{"compound": "2×1 reconstruction of the clean Ge(001) surface", "system": "reaction SnCl2(g) → SnCl2* (addition to dangling bonds; the Sn atom bridges the two sites) at neighbouring atoms of two dimers in one row (bare Ge and bare Ge), 2.56 nm² cell", "method": "HSE06-D3(BJ)//r²SCAN+rVV10", "remark": "not checked against measurements; other bonds change too", "overall reaction energy, from the separated reactants to the product [eV]": -2.23}
{"compound": "the reaction SiH2Cl2* → SiHCl2* + H* on Si-terminated Mo3Si(110) precovered with 3.7 PF3 per nm²", "system": "1.35 nm² cell", "method": "r²SCAN+rVV10//rev-vdW-DF2", "remark": "not checked against measurements; the layer rearranges into a higher form than its reference, and a lower one may exist; an adsorbed state may be short-lived", "reaction energy with each species adsorbed separately [eV]": -0.18}
{"compound": "OH-terminated α-cristobalite SiO2(101) with 4.9 OH nm⁻² as single silanols", "system": "reaction O-GeI3* + H → O-GeI2* + HI (ligand's removal by a hydrogen atom; following O-H* + GeI4 → O-GeI3* + HI; the grafted Ge is bonded to one O of the surface), 1.63 nm² cell", "method": "rev-vdW-DF2//r²SCAN+rVV10", "remark": "not checked against measurements", "overall reaction energy ΔE (isolated reactants → isolated products) [eV]": -0.84, "ΔE (separated reactants → adsorbed products, before desorption) [eV]": -1.19, "gaseous product desorption energy [eV]": 0.35}
{"compound": "adsorbed CHCHCH splitting into adsorbed C2H2 and CH on the η2-CuAl(001) slab (Al/Cu-terminated, axes b < c < a)", "method": "optB88-vdW//rev-vdW-DF2", "remark": "not checked against measurements", "reaction energy with each species adsorbed separately [eV]": 0.53}